KAgZnS$_{2}$ (No. 13) by SevenNet-l3i5 (machine-learned potential) => lowest Γ-point phonon frequency excluding acoustic modes (imaginary reported as negative) 21.15 1/cm
SrCaNCl (R3m) by GLLB-SC => calculated bandgap 4.53 eV
AlTaO4 (F-43m) by PBEsol => shear modulus (VRH average) 21.31 GPa, VRH-averaged elastic modulus E 59.66 GPa, second-order elastic constant C$_{11}$ 117.8 GPa, second-order elastic constant C$_{12}$ 90.33 GPa, second-order elastic constant C$_{44}$ 28.63 GPa
SnSiC (No. 164), using the GeSiC cell parameters by MS1 => average DOS within approximately ±0.2 eV of the Fermi level 0.097 states/eV per atom
Sc2ZnIn (P4/mmm), +6.75% shear strain between [100] and [001] by r²SCAN+SOC => average DOS within approximately ±0.2 eV of the Fermi level 0.690 states/eV per atom, Fermi-surface average of v$_{F}$ 3.133 10⁵ m/s, elastic strain energy 21.43 meV atom⁻¹, shear stress 4.955 GPa
CaMgLaWO$_{6}$ (No. 8) by PBEsol (remark: without LO-TO splitting) => highest phonon wavenumber at q = 0 (without LO–TO splitting) 724 1/cm
In$_{4}$SOTe$_{4}$ (No. 44) by r²SCAN+D3(BJ) (remark: doubtful: the cell and its end members may not have kept one structure) => mixing energy relative to In$_{2}$STe$_{2}$ and In$_{2}$OTe$_{2}$ in the I41md structure 1.204 meV atom⁻¹
ZrSi2-type hafnium disilicide, +1.5% biaxial strain parallel to (010), zero out-of-plane strain by HSE06 => calculated bandgap 0.00 eV [measured: unstrained HfSi2 (Cmcm): band gap 0 eV (metallic, no gap)]
InGaAs2 (Cm), +1.5% biaxial strain in the (001) plane, other dimensions held by MACE-MPA-0 (machine-learned potential) (remark: without LO-TO splitting) => highest phonon wavenumber at q = 0 (without LO–TO splitting) 226 1/cm
TiIr$_{4}$Pt (No. 216) by PBEsol (remark: without LO-TO splitting) => highest phonon wavenumber at q = 0 (without LO–TO splitting) 309 1/cm
MnZn$_{2}$CoSe$_{4}$ (No. 111) by HSE06 => maximum local spin moment 4.416 μ_B
Ti2VMoN2 (Imm2) by r2SCAN => a-axis length 4.026 Å, b-axis lattice constant 4.245 Å, c-axis length 8.344 Å, mass density 6.304 g/cm³, average nearest-neighbor distance ⟨d$_{NN}$⟩ 2.002 Å, shortest Ti–X distance (X in the first shell) 2.010 Å
In$_{3}$Al$_{2}$P$_{2}$Bi$_{3}$ (No. 160) by MACE-MPA-0 (machine-learned potential) => shear modulus (VRH average) 12.00 GPa, VRH-averaged elastic modulus E 33.08 GPa, second-order elastic constant C$_{11}$ 60.87 GPa, second-order elastic constant C$_{12}$ 35.22 GPa, second-order elastic constant C$_{13}$ 36.29 GPa, second-order elastic constant C$_{33}$ 69.92 GPa
ordered Cd$_{0.2}$Zn$_{0.8}$Se$_{0.4}$Te$_{0.6}$ (No. 160) by r2SCAN => volume per atom 27.4 Å³/atom
ordered AgI$_{0.75}$Cl$_{0.25}$ (No. 221) by HSE06 => calculated bandgap 1.44 eV
LaAlSn (No. 187) by SCAN => E$_{form}$ -0.68 eV atom⁻¹